Compound  Symmetry  Functional  Remark  E_form [eV per atom]
TlRbSn2I6  P4/mmm  r2SCAN  doubtful: it includes the strain energy of another functional's geometry  -0.9
L11 NiCu  -  LAK  doubtful: it includes the strain energy of another functional's geometry  0.1
CdCu3S2Se2  P3m1  PET-OMAD-S (machine-learned potential)  -  -0.2
niobium titanium silicide (NbTi3Si4)  Pm  PBEsol  -  -0.8
BiNbTe4  P-6m2  PBE+D3(BJ)  -  -0.1
hafnium iron tin germanide (HfFe5Sn2Ge2)  Cm  r2SCAN  doubtful: it includes the strain energy of another functional's geometry  0.0
LaSc2S4Br  P4/mmm  r2SCAN  -  -2.2
ordered InTe0.5Se0.5  R3m  PET-OMat-S+D3(BJ) (machine-learned potential)  -  -0.4
tantalum silicide (Ta3Si5)  P4/mmm  LDA  doubtful: it includes the strain energy of another functional's geometry  0.0
NaLiBi2O6  R3  MACE-MPA-0 (machine-learned potential)  -  -1.3
Mn3FeCr8O16  Cm  PBE+U  -  -2.3
ordered Hf0.25Zr0.75O2  Pmm2  WC  doubtful: it includes the strain energy of another functional's geometry  -3.6